Within PBEsol, a single Mo adatom on Ru(0001) with Ag in a quarter of its top layer (remark: the same calculation in r2SCAN+rVV10 missed its lab check on metal adatoms; the added element's arrangement is assumed) is found to have an adsorption energy from the free atom (negative if bound) of -6.428 eV.
Within r2SCAN+rVV10, a single Ru adatom on Cu(111) with Al in a quarter of its top layer (remark: this method missed its lab check on metal adatoms; functionals disagree on its spin; the added element's arrangement is assumed) is found to have an adsorption energy from the free atom (negative if bound) of -3.749 eV.
Within r2SCAN+rVV10, a single Rh adatom on Mo(110)-(2×1)-O with 0.5 ML of O in threefold hollow sites (remark: this method missed its lab check on metal adatoms; the adatom is metastable, as it's lower once it enters or rearranges the surface) is found to have an adsorption energy from the free atom (negative if bound) of -4.766 eV.
one Cu atom adsorbed on Si(111) with each topmost Si atom capped by a single F was studied in PBEsol (remark: the same calculation in r2SCAN+rVV10 missed its lab check on metal adatoms; the adatom is metastable, as it's lower once it enters or rearranges the surface; an idealized termination), where its adsorption energy from the free atom (negative if bound) equals -1.318 eV.
W adatom on W(110), 3% biaxial compression was studied in RPBE (remark: the same calculation in r2SCAN+rVV10 missed its lab check on metal adatoms), where its adsorption energy from the free atom (negative if bound) equals -6.309 eV.
Within r2SCAN+rVV10, a single Mo adatom on Co(0001) with In in a quarter of its top layer (remark: this method missed its lab check on metal adatoms; the adatom is metastable, as it's lower once it enters or rearranges the surface; the added element's arrangement is assumed) is found to have an adsorption energy from the free atom (negative if bound) of -3.441 eV.